DFT results

Ir(cyclo[CCH$_2$CH$_2$CHCHCH$_2$CH$_2$CH])(EtCp)* ⟶ Ir(EtCp)* + cyclo[CCH$_2$CH$_2$CHCHCH$_2$CH$_2$CH]* over iridium(211) by optB88-vdW//rev-vdW-DF2 (remark: the same calculation in rev-vdW-DF2 missed its lab check; an adsorbate's ring lies on the surface, and has nearly left its metal; the saddle has no imaginary mode on a rigid slab) => E$_{TS}$ − E$_{IS}$, with the adsorbed reactant as initial state 0.24 eV
CH$_3$CH$_2$CH$_2$CH$_2$* → CH$_3$CH$_2$CH$_2$CH* + H* on Rh(100) by RPBE//rev-vdW-DF2 => E$_{TS}$ − E$_{IS}$, with the adsorbed reactant as initial state 0.25 eV
CHCCHC* dissociation to CCHCC* + H* on the RuAl(110) surface exposing both Al and Ru by optB88-vdW//rev-vdW-DF2 (remark: the same calculation in rev-vdW-DF2 missed its lab check) => E$_{TS}$ − E$_{IS}$, with the adsorbed reactant as initial state 0.80 eV
the reaction MoF5* → MoF4* + F* on Mo(110) precovered with 14.3 Al per nm², 1.12 nm² cell by RPBE//rev-vdW-DF2 (remark: an adsorbed state may be short-lived; it may split as it lands; the top lies below the separated reactants or products) => E$_{TS}$ − E$_{IS}$, with the adsorbed reactant as initial state -0.02 eV
the reaction Ni(CH2CHCH2)(Cp)* → Ni(Cp)* + CH2CHCH2* on Al/Ni-terminated NiAl(110) precovered with 5.3 CH3 per nm², 0.94 nm² cell by rev-vdW-DF2 (remark: this method missed its lab check on clean surfaces' barriers; DFT didn't follow the whole path) => E$_{TS}$ − E$_{IS}$, with the adsorbed reactant as initial state 1.12 eV, E$_{TS}$ − E(gas-phase reactant) 0.46 eV
splitting of surface-bound SiCl$_3$N(CH$_3$)$_2$ into surface-bound SiCl$_2$N(CH$_3$)$_2$ and one chlorine adatom on the nickel/silicon-terminated (010) face of NiSi (b the shortest axis, c the longest) by optB88-vdW//rev-vdW-DF2 (remark: the same calculation in rev-vdW-DF2 missed its lab check) => E$_{TS}$ − E$_{IS}$, with the adsorbed reactant as initial state 0.29 eV, E$_{TS}$ − E(gas-phase reactant) -0.51 eV
the reaction AlCpCl2* → AlCl2* + (Cp)* on Al-terminated D023-ZrAl3(110) by optB88-vdW//rev-vdW-DF2 (remark: the same calculation in rev-vdW-DF2 missed its lab check) => E$_{TS}$ − E$_{IS}$, with the adsorbed reactant as initial state 0.34 eV, E$_{TS}$ − E(gas-phase reactant) -1.99 eV
decomposition of SiH$_3$N(CH$_3$)$_2$* to N(CH$_3$)$_2$* + SiH$_3$* on C54-structured TiSi$_2$(111) with Si termination and a precoverage of 8.8 Br/nm², 1.36 nm² cell by RPBE//rev-vdW-DF2 (remark: the surface itself rearranges; an adsorbed state may be short-lived; it may split as it lands; the layer has a lower arrangement that the search missed; the layer rearranges into a higher form than its reference, and a lower one may exist; the search may have missed a lower arrangement of the layer; may include a further rebuilding of the surface; the layer is metastable; only an estimate, as no saddle converged; the reactant is unbound in this method, so this means little) => E$_{TS}$ − E$_{IS}$, with the adsorbed reactant as initial state 3.56 eV